Within r2SCAN, Pb₂Sc₄HfO₁₂ in P1 is found to have a calculated least direct gap of 2.42 eV.